First-principles data

crystal	space group	functional	crystal density [g/cm³]	formation energy ΔE$_{cp}$ relative to the most competing phases [meV atom⁻¹]	crystal binding energy relative to isolated atoms [eV/atom]	electronic DOS g(E$_F$) [per eV per atom]
Zr$_2$Se	Pnnm	DFT (r2SCAN)	7.14	-14	5.69	0.60